First-principles data

[HISS] hexagonal Cu3Pd in No. 194, (0001) surface plane, 8.4 Å thick film (remark: doubtful): density of states within about 0.2 eV of the Fermi level = 0.227 states/eV per atom
[WC] tetragonal AgTi2Zr3 in No. 123, (110) surface plane, 4.3 Å thick film: density of states within about 0.2 eV of the Fermi level = 1.156 states/eV per atom
[HISS+SOC] cubic AgS2 in No. 205, (001) surface plane, 12.2 Å thick film: density of states within about 0.2 eV of the Fermi level = 0.402 states/eV per atom
[r2SCAN meta-GGA] LaScSe2, (11-20) film, about 12 Å thick (on the ordered crystal's own axes), with Lu for the outermost La: density of states within about 0.2 eV of the Fermi level = 0.517 states/eV per atom
[HSE12s] GeNi3Si2, film, in (001) orientation,, thickness ≈ 8 Å, indexed as {101} in the underlying tetragonal cell, Co substituted for the outermost Ni: density of states within about 0.2 eV of the Fermi level = 0.375 states/eV per atom, spin polarisation near the Fermi level = -4.10 %, largest spin moment on one atom = 1.911 μB
[HISS] AlCCrTa, film, in (10-10) orientation,, thickness: approx. 8 Å, indexing: ordered cell, substitution: Zr for outermost Al: density of states within about 0.2 eV of the Fermi level = 0.320 states/eV per atom, spin polarisation near the Fermi level = 2.21 %, largest spin moment on one atom = 3.009 μB
[DFT (PBEsol)] MnSiSr, film, in (100) orientation,, thickness: approx. 10 Å, indexing: ordered cell, substitution: Ca for outermost Sr: density of states within about 0.2 eV of the Fermi level = 0.682 states/eV per atom, spin polarisation near the Fermi level = -15.96 %, largest spin moment on one atom = 2.372 μB
[DFT-LDA] ORuZr3, film, in (110) orientation,, ≈9-Å-thick layer, indices in the ordered crystal's lattice basis: density of states within about 0.2 eV of the Fermi level = 0.779 states/eV per atom
[r2SCAN meta-GGA] tetragonal FeZr3 in No. 123: density of states within about 0.2 eV of the Fermi level = 0.959 states/eV per atom, mean Fermi velocity = 3.483 10⁵ m/s, spin polarisation near the Fermi level = -5.55 %, largest spin moment on one atom = 1.521 μB
[r2SCAN+SOC] trigonal Mo4Nb5 in No. 164, (0001) surface plane, 8.3 Å thick film: density of states within about 0.2 eV of the Fermi level = 0.797 states/eV per atom
[HSE06 hybrid DFT] rhombohedral AlCo2Cu2 in No. 166, (10-11) surface plane, 6.6 Å thick film: density of states within about 0.2 eV of the Fermi level = 0.248 states/eV per atom, spin polarisation near the Fermi level = 4.47 %, largest spin moment on one atom = 1.940 μB
[HSEsol] tetragonal Co2SnZr2 in No. 127, (100) surface plane, 3.5 Å thick film: density of states within about 0.2 eV of the Fermi level = 0.569 states/eV per atom
[DFT (PBEsol)] Pd2Se3 in Pbcn, (010) surface, 13.0 Å film: density of states within about 0.2 eV of the Fermi level = 0.570 states/eV per atom
[r2SCAN+rVV10] tetragonal GaHfPdRu in No. 119, (100) surface plane, 10.5 Å thick film: density of states within about 0.2 eV of the Fermi level = 0.506 states/eV per atom
[r2SCAN meta-GGA] tetragonal Pd3Sc2Zr in No. 123, (110) surface plane, 4.6 Å thick film: density of states within about 0.2 eV of the Fermi level = 0.879 states/eV per atom
[r2SCAN+D4] In3AlP4 in R-3m: density of states within about 0.2 eV of the Fermi level = 0.441 states/eV per atom